First-principles data

rev-vdW-DF2 run on ScCl₃(ads) on (Al,Sc)-terminated Al₃Sc(111) with CH₃(ads) already present at 8.6 nm⁻², supercell area of 1.16 nm² (remark: the layer rearranges into a higher form than its reference, and a lower one may exist) finished: intra-adsorbate Sc–Cl bond length = 2.35 Å